Ba₅LaO₆ (space group No. 12); r²SCAN; reflectance (450 nm): 8 %; reflectance (550 nm): 5 %; reflectance (633 nm): 2 %; reflectance (650 nm): 2 %
Pt₂SiTb (space group No. 62); r²SCAN; resistivity times mean free path along worst axis: 35.0 ×10⁻¹⁶ Ω m²